Computed values

[r2SCAN+rVV10] trigonal Pr2PdGeRu2O12 (space group P312) (remark: 4f moments left out): magnetic moment = 0.00 μ_B/atom
[r2SCAN+U] Fe3O4 (space group Imma): ρ = 5.05 g/cm3, energy above the lowest-energy combination of other phases = 19 meV atom⁻¹; vs observed: Fe3O4 (magnetite, Fd-3m): density 5.17 g/cm³
[r2SCAN+rVV10] orthorhombic Be2TeSe (space group Pmm2): magnetic moment = 0.00 μ_B/atom
[r2SCAN] orthorhombic MgInN (space group P222_1): mean atomic volume = 18.1 Å3/atom
[r2SCAN] triclinic Au5BO4 (space group P1) (remark: the magnetic order is undecided): max. atomic moment = 0.11 Bohr magnetons, magnetization = 0.01 T, absolute value of the spin polarization at EF = 9 %, energy of the lowest non-ferromagnetic order relative to the ferromagnetic state = 3 meV per magnetic atom
[r2SCAN] hexagonal LiTmTa5 (space group P6_3/mmc): mean atomic volume = 18.7 Å3/atom
[r2SCAN] orthorhombic YV5Co3 (space group Pmm2): ρ = 6.74 g/cm3, energy above the lowest-energy combination of other phases = 75 meV atom⁻¹, cohesive energy of the solid = 4.70 eV per atom, electronic density of states at the Fermi level N(EF) = 0.67 per eV per atom
[r2SCAN+rVV10] rhombohedral In2V2Te5 (space group R-3m): magnetic moment = 0.00 μ_B/atom
[HSE06+D3] monoclinic GeSb2Se5 (space group P2_1/m): mean atomic volume = 26.4 Å3/atom
[r2SCAN] monoclinic Cr2Cu5Ga3 (space group P2_1/m): ΔHf = -0.09 eV per atom
[r2SCAN] orthorhombic La4Zn5P (space group Immm): mean atomic volume = 24.8 Å3/atom
[HSE06] monoclinic AgAsO3 (space group C2/c): theoretical VBM–CBM gap = 2.31 eV
[r2SCAN+U] tetragonal Ti2RuO6 (space group P-42_1m): mean atomic volume = 10.5 Å3/atom
[HSE06] rhombohedral Ba2Fe3O7 (space group R3m): theoretical VBM–CBM gap = 4.33 eV
[the learned potential PET-MAD, at its own relaxed structure and not DFT's] trigonal CaTiSe2 (space group P3): volume after relaxation with a machine learning potential = 21.96 Å3/atom, E_f (MLIP energies, MLIP-relaxed geometries) = -1.710 eV per atom, ML-potential decomposition energy (negative if stable, all structures relaxed with the same potential) = 106 meV atom⁻¹
[r2SCAN+U+rVV10] Mn2PtO6 (space group P-31m): magnetic moment = 0.00 μ_B/atom
[HSE06] tetragonal Sr4Sb2Te (space group I-42d): theoretical VBM–CBM gap = 1.98 eV
[r2SCAN] Be4Al4C5 (space group P-3m1): ΔHf = -0.20 eV per atom
[SCAN] K3MoN3 (space group Cmcm): magnetic moment = 0.00 μ_B/atom
[HSE06] cubic strontium difluoride: theoretical VBM–CBM gap = 9.02 eV
[HSE06] Cs2Os2O3(PO4)2 (space group R32): mean atomic volume = 16.1 Å3/atom
[r2SCAN] cubic LaMoN3 (space group I23), spin polarisation off: theoretical minimum vertical gap between the valence and conduction bands = 0.18 eV
[r2SCAN] rhombohedral Ti3MoC4 (space group R-3m): incompressibility = 286 GPa
[r2SCAN+rVV10] monoclinic LaYNiS5 (space group Cc): mean atomic volume = 21.5 Å3/atom
[r2SCAN] hexagonal GaGe3N5 (space group P-6): ΔHf = -0.10 eV per atom
[r2SCAN+rVV10] monoclinic Zn3Sb2P4 (space group P2_1/c), spin polarisation off: ΔHf = -0.18 eV per atom
[r2SCAN] monoclinic YInHfTe5 (space group P2_1/m): ΔHf = -1.01 eV per atom
[r2SCAN+rVV10] NbCo2CdP3 (space group Pmm2): magnetic moment = 0.00 μ_B/atom
[r2SCAN] rhombohedral RbRu2F6 (space group R-3m): magnetic moment = 0.11 μ_B/atom
[r2SCAN] monoclinic IrSbP (space group P2_1/c): ρ = 10.23 g/cm3, energy above the lowest-energy combination of other phases = -11 meV atom⁻¹, cohesive energy of the solid = 4.98 eV per atom
[r2SCAN] orthorhombic aluminium orthovanadate (space group Cmcm), (011)-oriented surface: surface energy σ = 0.68 J/m²
[r2SCAN+U] trigonal CuMnGaO3 (space group P3m1): energy gain ΔE of the spin-spiral (SS) state vs. the lowest collinear state = 17.2 meV per magnetic atom, spin-spiral rotation angle per unit length = 814 ° per nm, spin-spiral wavelength λ = 4 Å, deviation from collinearity of the nearest mutually rotated spins in the spin spiral = 60 deg